Relaxed structures from a DFT study of Ni on Pt's site beside a vacancy of Se in free-standing monolayer 1T-PtSe2

They can include metastable forms and reference structures, such as a clean host or a free molecule. Learned potentials proposed many of the starting structures, and made any amorphous part.

A slab (NiPt24Se49, charge -1, net moment 1 μB), relaxed in rev-vdW-DF2:
74
Lattice="18.5935 0 0 -9.2967 16.1024 0 0 0 19" pbc="T T F"
Se 9.296 13.879 8.101
Se 5.541 1.082 8.211
Se 9.297 1.085 8.228
Se 13.052 1.082 8.213
Se -0.002 4.294 8.163
Se 3.734 4.304 8.183
Se 14.863 4.301 8.189
Se -1.868 7.52 8.179
Se 1.866 7.52 8.178
Se 5.587 7.505 8.22
Se 9.297 7.488 8.242
Se 13.007 7.504 8.222
Se -3.736 10.736 8.195
Se -0.001 10.746 8.182
Se 3.735 10.736 8.195
Se 7.437 10.714 8.204
Se 11.156 10.714 8.204
Se -5.6 13.967 8.179
Se -1.87 13.971 8.191
Se 1.869 13.971 8.191
Se 5.599 13.967 8.18
Se 1.711 1.043 8.251
Se 16.88 1.043 8.252
Se 7.44 4.277 8.253
Se 11.155 4.277 8.255
Ni 9.296 16.036 9.438
Pt 3.653 0.006 9.506
Pt 7.415 0.007 9.528
Pt 11.177 0.007 9.528
Pt 14.939 0.005 9.507
Pt -1.768 3.208 9.485
Pt 1.766 3.207 9.483
Pt -3.7 6.423 9.525
Pt 0 6.445 9.487
Pt 3.699 6.424 9.522
Pt -5.579 9.662 9.54
Pt -1.862 9.668 9.507
Pt 1.861 9.668 9.506
Pt 5.579 9.662 9.539
Pt 9.297 9.654 9.539
Pt -3.736 12.894 9.507
Pt -0.001 12.894 9.508
Pt 3.735 12.894 9.507
Pt 7.463 12.897 9.492
Pt 11.129 12.898 9.491
Pt 5.522 3.213 9.551
Pt 9.297 3.208 9.582
Pt 13.071 3.213 9.553
Pt 7.428 6.427 9.567
Pt 11.165 6.427 9.569
Se 3.604 2.14 10.838
Se 14.989 2.138 10.841
Se -1.817 5.335 10.823
Se 1.818 5.335 10.82
Se -3.7 8.58 10.847
Se 0 8.597 10.827
Se 3.7 8.58 10.846
Se -5.593 11.834 10.841
Se -1.866 11.82 10.827
Se 1.865 11.82 10.827
Se 5.592 11.834 10.841
Se 9.296 11.82 10.832
Se -3.756 15.037 10.832
Se -0.001 15.036 10.838
Se 3.755 15.036 10.833
Se -7.563 15.082 10.763
Se 7.562 15.081 10.764
Se 7.401 2.137 10.875
Se 11.192 2.137 10.877
Se 5.543 5.36 10.874
Se 9.296 5.362 10.899
Se 13.049 5.36 10.877
Se 7.432 8.59 10.872
Se 11.16 8.59 10.873

A slab (NiPt24Se49, charge -2, net moment 2 μB), relaxed in rev-vdW-DF2:
74
Lattice="18.5935 0 0 -9.2967 16.1024 0 0 0 19" pbc="T T F"
Se 3.853 4.364 8.108
Se 14.741 4.363 8.108
Se 9.297 13.875 8.111
Se 5.55 1.081 8.21
Se 9.297 1.09 8.224
Se 13.044 1.081 8.21
Se 0 4.251 8.202
Se 7.447 4.292 8.239
Se 11.146 4.292 8.239
Se -1.868 7.507 8.183
Se 1.868 7.507 8.184
Se 5.595 7.522 8.221
Se 9.297 7.506 8.242
Se 12.998 7.522 8.221
Se -3.738 10.732 8.201
Se 0 10.736 8.178
Se 3.738 10.732 8.201
Se 7.436 10.722 8.216
Se 11.157 10.722 8.216
Se -5.599 13.962 8.191
Se -1.869 13.964 8.185
Se 1.869 13.964 8.185
Se 5.599 13.963 8.191
Se 1.716 1.04 8.278
Se 16.878 1.04 8.278
Pt 3.665 0.006 9.515
Pt 7.42 0.003 9.524
Pt 11.173 0.004 9.524
Pt 14.929 0.006 9.515
Pt -1.798 3.187 9.505
Pt 1.799 3.186 9.504
Pt 5.551 3.217 9.54
Pt 13.043 3.217 9.54
Pt 0 6.424 9.493
Pt 3.712 6.426 9.518
Pt 14.882 6.425 9.517
Pt -1.86 9.659 9.506
Pt 1.86 9.659 9.507
Pt -3.732 12.89 9.511
Pt 0 12.887 9.503
Pt 3.732 12.891 9.512
Pt 7.461 12.904 9.509
Pt 11.132 12.904 9.51
Ni 9.298 16.035 9.46
Pt 9.297 3.214 9.575
Pt 7.433 6.436 9.563
Pt 11.161 6.436 9.563
Pt -5.58 9.668 9.552
Pt 5.58 9.669 9.552
Pt 9.297 9.664 9.55
Se 3.641 2.15 10.825
Se 14.952 2.151 10.826
Se -1.84 5.32 10.802
Se 1.84 5.32 10.802
Se 0 8.588 10.826
Se -1.861 11.813 10.826
Se 1.86 11.814 10.827
Se 9.297 11.828 10.848
Se -3.74 15.032 10.838
Se 0 15.029 10.834
Se 3.74 15.033 10.838
Se -7.552 15.09 10.779
Se 7.553 15.09 10.779
Se 7.403 2.125 10.883
Se 11.191 2.125 10.883
Se 5.555 5.36 10.865
Se 9.297 5.361 10.892
Se 13.039 5.36 10.865
Se -3.695 8.579 10.855
Se 3.695 8.58 10.856
Se 7.433 8.594 10.88
Se 11.161 8.594 10.88
Se -5.584 11.845 10.862
Se 5.584 11.845 10.862
